Simulation summary

Within B3LYP-D4/C-PCM, the intermediate in the aqueous cleavage of the Si-O bond of Si(OH)3-OB(OH)2 (a cluster model of borosilicate glass) by HO2⁻ (keeping its O-O bond) (3 further explicit waters, etchant at 1 mol/L, associative path; at this point: adduct) is found to have a Si-O distance (bond to the leaving group) of 1.725 Å. A Zn atom (bonded to 4 O at 1.94 to 2.03 Å) in a-InGaZnO (In:Ga:Zn = 10:1:1) (quenched structure 5, no defects) was studied in HSE06 on r2SCAN geometries (remark: such values missed their lab check; a learned potential made the glass), where its quadrupole coupling C_Q of ⁶⁷Zn equals 19.8 MHz. Within PBEsol ΔSCF on HSE06 geometries, an O atom (bonded to 3 Si at 1.75 to 1.86 Å; 4.3 Å from the defect's centre; 0.1 Å into the amorphous SiO2 from the Si/SiO2 interface at the channel's lower face) at an O vacancy (charge +2; 1.7 Å into the amorphous SiO2 from the SiO2/Hf0.5Zr0.5O2 interface nearest the channel's lower face) in a stack of Hf0.5Zr0.5O2 on Si(001) with an interfacial SiO2 layer (remark: atoms' shifts narrowly missed their lab check; one small model of the interface) is found to have a core-level O 1s binding-energy shift (relative to the same atom without the defect) of 1.92 eV, an initial-state part of the O 1s shift (relative to the same atom without the defect) of 2.10 eV and a final-state (screening) part of the O 1s shift (relative to the same atom without the defect) of -0.18 eV. An O atom (bonded to 3 Ga; 3.62 Å from the defect) at an O vacancy holding one H (charge -1; as H on metal; the missing O was bonded to 1 In and 2 Ga; nearest metals Ga at 1.8 Å, In at 2.1 Å, Ga at 2.4 Å, In at 3.0 Å and Ga at 3.6 Å) in amorphous In-Ga-O with In:Ga = 1:2 was studied in HSE06 on r2SCAN geometries (remark: such values missed their lab check; a learned potential made the glass; it may ionize in a larger cell; metals trap two of the electrons, and in HSE06 such forms are almost never as stable as charge +1), where its quadrupole coupling C_Q of ¹⁷O equals 6.31 MHz. A Cl atom (bonded to Zr, and to Al of the surface; one of 2 alike) of intact adsorbed ZrCl4 on bare amorphous Al2O3 (coverage 0.90 per nm²) was studied in HSE06 ΔSCF on r2SCAN+rVV10 geometries (remark: not checked against measurements; one small patch, and a learned potential made the glass; at best metastable, as a reacted form is lower), where its core-level Cl 2p3/2 binding-energy shift (relative to Cl bonded to Zr in gaseous ZrCl4) equals -0.63 eV. Within r2SCAN on r2SCAN+rVV10 geometries, a C atom (in C4H8O; bonded to 2 H and 2 C; one of 2 alike) of reacted butanal (turned into C5H11O (with CH3 from the slab, on Si)) on amorphous SiO2 terminated with 2.1 OSiMe3 and 2.1 OH per nm² (adsorbed at an areal density of 0.69/nm²) (remark: one small patch, and a learned potential made the glass; the surface is metastable, as it has a lower form; other products may be lower) is found to have a Bader charge of C (ground state) of 0.00 e, a Bader charge of C (with the core hole, counting its charge) of -1.07 e, an adsorbate's gain of Bader electrons with the core hole (which overstates the charge transfer) of 0.23 and a range of the initial-state C 1s shifts over the like atoms (highest less lowest) of 0.19 eV. an N dangling bond (backed by two Si) near the interface of SiO2 on Si3N4 (model 2) (distance from interface 2 into the amorphous Si3N4: 1.6 Å) was studied in TASK (remark: one site in one model; shallow levels aren't counted), where its stable charge with the Fermi level at the VBM of amorphous Si3N4 equals 0.00 e and its stable charge with the Fermi level at the CBM of amorphous Si3N4 equals -1 e. Within r2SCAN+rVV10, a Cl atom (bonded to 2 Ir of the surface) of reacted SiMe2Cl2 (split into C2H6ClSi (on Ir and O) and Cl (on Ir)) on Ir(111) with a quarter monolayer of O adsorbed at fcc hollows in a (2×2) pattern (adsorbed at an areal density of 0.98/nm²) (remark: other products may be lower) is found to have a shortest bond length Cl-Ir (to the surface) of 2.44 Å, a longest bond length Cl-Ir (to the surface) of 2.45 Å and a height above the adsorbate-free surface's top heavy atom of 0.8 Å. Within r2SCAN+rVV10, the ligand transfer F* + CH3COOH → CH3COO* + HF, which hands CH3COO to a top Zn atom (originally bonded to 4 F and 1 O) on fluorinated wurtzite ZnO(10-10), with 11.9 F per nm² (1.34 nm² cell) (remark: not checked against measurements; the surface is metastable, as it has a lower form) is found to have an adsorption energy before reaction (negative if bound) of -1.36 eV, a reaction energy (from the separated reactants to the separated products) of -0.32 eV, a reaction energy (from the separated reactants to the adsorbed products, before desorption) of -0.91 eV, a desorption energy of the gaseous product of 0.58 eV and a reaction energy (from the separated reactants to the separated products, in the surface's lowest form found) of -0.44 eV. Within PBEsol, an α-In2Se3-type monolayer of Al2Se3 in its polar form (the polar form is taken with its fourfold metal below and sixfold above, in an applied vertical field D/ε0, positive upward, atoms held fixed, steps are vacuum above minus below, without the applied field's own drop) (remark: not checked against measurements) is found to have an electrostatic potential step at -2 V/nm of -3384.1 mV, an electrostatic potential step at -1 V/nm of -2585.6 mV, an electrostatic potential step at -0.4 V/nm of -2106.4 mV, an electrostatic potential step at 0 V/nm of -1786.6 mV, an electrostatic potential step at 0.4 V/nm of -1466.9 mV and an electrostatic potential step at 1 V/nm of -987.1 mV. An ordered monolayer of the carboxylic acid C13H23F3O2 (R-COOH → RCOO* + H*, R = 12,12,12-trifluorododecyl, H* on a surface anion) on bare monoclinic HfO2(001) (2.53 molecules per nm², 2 per cell) was studied in r2SCAN+rVV10 on rev-vdW-DF2 geometries (remark: not checked against measurements; the surface may rebuild to a lower form; includes a rearrangement of the surface), where its reaction energy per molecule (from the uncoated surface and the gas, negative if favourable) equals -3.82 eV. W–vacancy pair on the Si sublattice in tetragonal tungsten disilicide (I4/mmm) was studied in PBEsol (remark: the same calculation in r2SCAN missed its lab check on diffusion in compounds; a lower path may exist), where its migration barrier (along c) equals 3.16 eV. The Bi_Sn defect in rutile tin dioxide (charge 0, spin 1/2, about D2h symmetry, nucleus: Sn with 6 O at 2.06 to 2.07 Å, 5.73 Å from the atom with the most spin, mean of 8 alike) was studied in DD-PBE0 on HSE06 geometries (remark: the isotropic part lacks core polarization), where its isotropic ¹¹⁹Sn hyperfine coupling a equals -40.5 MHz and its axial ¹¹⁹Sn hyperfine coupling b (A∥ = a + 2b) equals -0.30 MHz. Within one-shot HSE06 on r2SCAN+rVV10 orbitals and geometries, a free-standing (-111) film of 6 cation layers cut from monoclinic (P21/c) ZrO2 (2×1 cell, bare, doped with 1 Si for Zr per 89 Å² cell, dopants in the middle layers) (remark: not checked against measurements) is found to have a solution energy (taking up α-cristobalite and giving off monoclinic ZrO2) of 2.278 eV per Si. A Ga atom (bonded to 5 O; 2.29 Å from the defect) at interstitial H (charge -1; as a hydroxyl; nearest metals Ga at 2.3 Å, Ga at 2.6 Å, Ga at 2.7 Å, Zn at 3.0 Å and Ga at 3.2 Å) in amorphous Ga-Zn oxide (Ga:Zn = 5:1) was studied in r²SCAN (remark: not checked against measurements; a learned potential made the glass; metals trap two of the electrons; includes a lasting rearrangement of the glass; without the cell's charged background, about 0.2 eV higher per unit of positive charge; with the core hole its sign may differ), where its initial-state Ga 1s binding-energy shift (relative to its element's mean in the defect-free film) equals -0.37 eV and its initial-state Ga 1s binding-energy shift (relative to the same atom without the defect) equals -0.22 eV. Within PBE0-D3(BJ)//ωB97X-D3(BJ), the gas-phase ligand exchange Hf(CH3O)4 + SiH2Cl2 → Hf(CH3O)3Cl + SiH2ClOCH3 (remark: not checked against measurements) is found to have a transition-state enthalpy at 298 K (relative to the separated reactants, singlet path, step 2 of 2) of -26.3 kJ/mol. an O vacancy with added F near the interface of amorphous La2O3 on amorphous SiO2 (0.3 Å into the amorphous SiO2 from interface 1) was studied in TASK (remark: one site in one model; shallow levels aren't counted; includes a wider rearrangement of the stack; its depth differs with its charge), where its stable charge with the Fermi level at the VBM of amorphous La2O3 equals 1 e and its stable charge with the Fermi level at the CBM of amorphous La2O3 equals -1 e. Within r²SCAN, a Zn atom (bonded to 4 O; 3.41 Å from the defect) at interstitial H (charge +1; as a hydroxyl; nearest metals Ga at 2.5 Å, Ga at 2.5 Å, Ga at 3.3 Å, Zn at 3.4 Å and Ga at 3.5 Å) in a-InGaZnO (In:Ga:Zn = 1:3:2) (remark: not checked against measurements; a learned potential made the glass; without the cell's charged background, about 0.2 eV higher per unit of positive charge; with the core hole its sign may differ) is found to have an initial-state Zn 1s binding-energy shift (relative to its element's mean in the defect-free film) of 0.02 eV and an initial-state Zn 1s binding-energy shift (relative to the same atom without the defect) of 0.25 eV. the gas-phase oxygen transfer Rh(MeCp) + N2O → RhO(MeCp) + N2 was studied in ωB97X-D3(BJ), where its reaction entropy at 298 K and 1 bar equals -12.2 J/(mol K) and its zero-point contribution to the reaction enthalpy equals -2.8 kJ/mol. Dissolved Sb in V2N (P-31m) (rich limits set by the pure elements or spontaneous vacancies, ignoring other compounds) was studied in optB86b-vdW on r2SCAN geometries (remark: not checked against measurements), where its equilibrium activation energy of diffusion as an interstitial, from its most stable site (V-rich) equals 4.45 eV and its equilibrium activation energy of diffusion as an interstitial, from its most stable site (N-rich) equals 6.10 eV. near-surface diffusion of atomic S into the Ru(10-11) slab (1.5 S/nm², surface → subsurface (2.15–4.3 Å), most stable sites) was studied in rev-vdW-DF2 + harmonic transition-state theory (remark: not checked against measurements; the saddle leads to a state with a displaced host atom), where its log10 of the rate constant in s⁻¹ (200 °C) equals -51.8, its log10 of the rate constant in s⁻¹ (300 °C) equals -40.6 and its log10 of the rate constant in s⁻¹ (400 °C) equals -32.7. the reaction Cu(Me-amd)* → Cu(CH3NC(CH2)NCH3)* + H* on Al/Cu-terminated θ-CuAl2(101) (Me-amd: N,N'-dimethylacetamidinate) was studied in harmonic transition-state theory on rev-vdW-DF2 (remark: this method missed its lab check on barriers), where its log10 of the forward rate constant in s⁻¹ (200 °C) equals -1.8, its log10 of the forward rate constant in s⁻¹ (300 °C) equals 0.5, its log10 of the forward rate constant in s⁻¹ (400 °C) equals 2.1, its log10 of the backward rate constant in s⁻¹ (300 °C, per site at unit coverages) equals 6.8 and its log10 of the reaction probability per collision from the gas (300 °C) equals 0.0. Within rev-vdW-DF2, the reaction SiCl4* → SiCl3* + Cl* on Si-terminated tetragonal MoSi2(112) precovered with 3.6 (Cp) per nm² (supercell area of 1.65 nm²) (remark: the barrier may be too high, as the path starts above the reactants' lowest state; the layer rearranges into a higher form than its reference, and a lower one may exist; the search may have missed a lower arrangement of the layer; the saddle is mainly another motion than the bond's breaking) is found to have a Si-Cl distance in the transition state (breaking bond) of 2.10 Å, a magnitude of the transition state's imaginary frequency (rigid slab) of 97 cm-1, a net Bader charge on the adsorbate in the transition state of -0.37 e and a zero-point correction to the forward barrier of -0.02 eV. The reaction B(CH3)3(g) → B(CH3)2* + CH3* (dissociative adsorption) at the two atoms of one dimer (bare Si and bare Si) on otherwise Cl-covered Si(001)-2×1 (2.36 nm² cell) was studied in transition-state theory on HSE06-D3(BJ)//r2SCAN+rVV10 with a ωB97M-V cluster correction (remark: r2SCAN+rVV10 missed its lab check on barriers), where its log10 of the rate constant of crossing the barrier in s⁻¹ (from the adsorbed state, 800 °C) equals 10.0 and its log10 of the rate constant of crossing the barrier in s⁻¹ (from the adsorbed state, 1000 °C) equals 10.1.